Computed values

At the r2SCAN level, a Ga atom (bonded to 4 O; 3.57 Å from the defect) at an O vacancy (charge 0; the missing O was bonded to 1 Ga and 2 Zn; nearest metals Ga at 1.5 Å, Zn at 1.5 Å, Zn at 2.2 Å, Ga at 3.2 Å and Ga at 3.6 Å) in glassy InGaZnO4 (remark: not checked against measurements; a learned potential made the glass; with the core hole its sign may differ) shows an initial-state Ga 1s binding energy relative to the average for gallium in the defect-free film of -0.08 eV and a Ga 1s binding energy shift in the initial-state approximation, relative to the same atom without the defect of 0.12 eV.